First-principles data

| formula | case | method | remark | result |
|---|---|---|---|---|
| hydrogenated amorphous silicon-carbon alloy (a-SiC:H) with 42 at.% H (model composition Si₄₀C₄₄H₆₀) | reaction Si-Si + H2S → Si-SH + H-Si of one molecule with one Si-Si bond, at one 2.39 Å bond picked for a low product, with the attacked Si bonded to 2 C and 2 Si, and the leaving Si to 1 H, 2 C and 1 Si at angles of 98°, 116° and 116° to the bond, with the molecule beside it, before it reacts | r2SCAN+rVV10 | the glass is a bond-switching model | Bader charge on the attacked Si atom 1.68 e; Bader charge q(Si) of the leaving atom 1.98 e; partial charge (Bader) on the molecule's S 0.00 e; transferred-H Bader charge -0.03 e |
| hydrogenated silicon-rich silicon nitride (SRN, a-SiN:H, H atomic fraction 13%) represented by Si₅₂N₅₆H₁₆ | reaction Si-N + HBr → Si-Br + H-N of one molecule with one Si-N bond, at one 1.78 Å bond picked for a low transition state, with the attacked Si bonded to 3 N and 1 Si, and the leaving N to 3 Si at angles of 103° and 113° to the bond, with the molecule beside it, before it reacts | r2SCAN+rVV10 | the glass is a bond-switching model | Bader charge on the attacked Si atom 2.71 e; Bader charge q(N) of the leaving atom -2.27 e; partial charge (Bader) on the molecule's Br -0.23 e; transferred-H Bader charge 0.20 e |